First-principles data

DD-PBE0 on HSE06 geometries run on bixbyite In2O3, molybdenum replacing indium adjacent to silicon replacing indium, charge +2, spin 1, on the In site with 6 O at a mean 2.19 Å and the In site with 6 O at a mean 2.19 Å, about C1 symmetry, nucleus: Mo with 6 O at 1.92 to 2.27 Å, part of the defect and with the most spin (remark: not checked against measurements) finished: ⁹⁵Mo nuclear quadrupole coupling constant = 7.24 MHz